At the DD-PBE0 on HSE06 geometries level, the vacancy-Si pair (VN–SiAl) in wurtzite AlN (P63mc) (charge -3, spin 1/2, about Cs symmetry) shows a sum of Al atomic spin populations of 0.26 electrons, a sum of N atomic spin populations of 0.34 electrons and a sum of Si atomic spin populations of 0.40 electrons. According to HSE06, Rh replacing Al (RhAl) in sapphire (Al2O3) (charge -1, spin 1/2, about C1 symmetry) has a sum of Al atomic spin populations of 0.00 electrons, a sum of O atomic spin populations of 0.23 electrons and a sum of Rh atomic spin populations of 0.77 electrons.